{"formula": "gaseous Mo(O)H2", "case": "name: dihydridooxomolybdenum", "xc": "ωB97M-V//ωB97X-D3(BJ)", "remark": "not checked against measurements; a ground state's spin is unsure", "electron affinity (adiabatic) [eV]": 1.41, "VDE (anion) [eV]": 1.43}
{"formula": "gaseous Zn(NEtMe)2", "case": "name: bis(ethylmethylamido)zinc", "xc": "ωB97M-V//ωB97X-D3(BJ)", "remark": "not checked against measurements; the ion is at best metastable", "electron affinity (adiabatic) [eV]": -0.13, "VDE (anion) [eV]": 1.08}